Simulation summary

hawleyite (cadmium sulfide), magnesium replacing cadmium, with the pure elements as reservoirs | HSE06 (remark: not checked against measurements) | formation energy for E_F in the middle of the band gap -1.58 eV | favoured charge state with the Fermi energy at the middle of the band gap 0.00 e | E_form at the VBM (q = 0) -1.58 eV
alpha-alumina, strontium replacing aluminum, with the pure elements as reservoirs | r2SCAN with HSE06 band edges (remark: not converged with the cell's size; not checked against measurements) | formation energy for E_F in the middle of the band gap 4.67 eV | favoured charge state with the Fermi energy at the middle of the band gap -1 e
hexagonal boron nitride, phosphorus replacing boron, with the pure elements as reservoirs | r2SCAN+rVV10 with HSE06 band edges (remark: not checked against measurements) | formation energy for E_F in the middle of the band gap 3.74 eV | favoured charge state with the Fermi energy at the middle of the band gap 0.00 e
wurtzite BeO in P63mc, F on O's site, with the pure elements as reservoirs | r2SCAN with HSE06 band edges (remark: not checked against measurements) | formation energy for E_F in the middle of the band gap 1.45 eV | favoured charge state with the Fermi energy at the middle of the band gap 1 e
alpha-AlF3 in R-3c, Ru on Al's site, with the pure elements as reservoirs | r2SCAN with HSE06 band edges (remark: not checked against measurements) | formation energy for E_F in the middle of the band gap 8.68 eV | favoured charge state with the Fermi energy at the middle of the band gap 0.00 e
Al2SbAs in P-4m2, interstitial Mg, an ordered alloy, with the pure elements as reservoirs | rev-vdW-DF2 with HSE06 band edges (remark: a lower state may be missing; not checked against measurements) | formation energy for E_F in the middle of the band gap 0.79 eV | favoured charge state with the Fermi energy at the middle of the band gap 2 e
diamond cubic Si in Fd-3m, Re on Si's site, with the pure elements as reservoirs | HSE06 (remark: a hybrid suits this metal reservoir poorly; not checked against measurements) | formation energy for E_F in the middle of the band gap 2.95 eV | favoured charge state with the Fermi energy at the middle of the band gap -1 e | E_form at the VBM (q = +1) 3.03 eV | E_form at the VBM (q = 0) 3.08 eV | E_form at the VBM (q = -1) 3.52 eV
tetragonal barium titanate, copper replacing barium, with the pure elements as reservoirs | r2SCAN with HSE06 band edges (remark: the perfect host is probably unstable at 0 K; not checked against measurements) | formation energy for E_F in the middle of the band gap 6.49 eV | favoured charge state with the Fermi energy at the middle of the band gap 0.00 e